Calculated properties

gas-phase ion-pair formation e⁻ + HfMe(NMe2)2 → HfMe(NMe2)⁺ + NMe2⁻ + e⁻; ωB97M-V//ωB97X-D3(BJ) (remark: not checked against measurements); thermodynamic energy threshold E_thr at 0 K: 9.50 eV
reaction CF3CF=CH2(g) + e⁻ → CF3CFCH(g) + H⁻(g), parent molecule: 2,3,3,3-tetrafluoropropene; r2SCAN-D4//ωB97X-D3(BJ) (remark: not checked against measurements); thermodynamic energy threshold E_thr at 0 K: 4.04 eV
gas-phase electron-impact dissociative ionization e + MoBr(CO) → MoBr⁺ + CO + 2e; r2SCAN-D4//ωB97X-D3(BJ) (remark: not checked against measurements); thermodynamic energy threshold E_thr at 0 K: 9.88 eV
the gas-phase dissociative ionization e⁻ + RuBr → Ru + Br⁺ + 2 e⁻; PBE0-D3(BJ)//ωB97X-D3(BJ) (remark: not checked against measurements; an atom's spin-orbit lowering may be too small); thermodynamic energy threshold E_thr at 0 K: 14.99 eV
loss of a neutral Sn atom on electron ionization of gaseous Sn(CF3) to leave CF3⁺ and 2 free electrons; r2SCAN-D4//ωB97X-D3(BJ) (remark: not checked against measurements; an atom's spin-orbit lowering may be too small); thermodynamic energy threshold E_thr at 0 K: 11.28 eV
dissociative ionization of gaseous AlOCl2 into AlCl2 + O⁺ + 2 e⁻ by electron impact; PBE0-D3(BJ)//ωB97X-D3(BJ) (remark: not checked against measurements); thermodynamic energy threshold E_thr at 0 K: 18.24 eV
gas-phase ion-pair formation e⁻ + BH2(NHtBu) → BH2⁻ + NHtBu⁺ (rearranged) + e⁻; CCSD(T)//ωB97X-D3(BJ) (remark: not checked against measurements; a ground state's spin is unsure); thermodynamic energy threshold E_thr at 0 K: 10.62 eV
electron-induced heterolytic cleavage RuBr4 → RuBr3⁺ + Br⁻ in the gas phase; B2GP-PLYP-D3(BJ)//ωB97X-D3(BJ) (remark: not checked against measurements; a ground state's spin is unsure); thermodynamic energy threshold E_thr at 0 K: 8.03 eV
the gas-phase dissociative electron attachment e⁻ + Ru(NH2) → Ru + NH2⁻; ωB97M-V//ωB97X-D3(BJ) (remark: not checked against measurements; an atom's spin-orbit lowering may be too small); thermodynamic energy threshold E_thr at 0 K: 2.15 eV
the gas-phase dissociative ionization e⁻ + Zn(OMe) → Zn⁺ + OCH3 + 2 e⁻; PBE0-D3(BJ)//ωB97X-D3(BJ) (remark: not checked against measurements); thermodynamic energy threshold E_thr at 0 K: 10.38 eV
gas-phase ion-pair formation e⁻ + TaEtCl → TaCl⁻ + C2H5⁺ + e⁻; B2GP-PLYP-D3(BJ)//ωB97X-D3(BJ) (remark: not checked against measurements; a ground state's spin is unsure); thermodynamic energy threshold E_thr at 0 K: 10.20 eV
gas-phase dissociative electron attachment e⁻ + SiEt2Cl2 → SiEtCl2 + C2H5⁻; CCSD(T)//ωB97X-D3(BJ) (remark: not checked against measurements); thermodynamic energy threshold E_thr at 0 K: 4.07 eV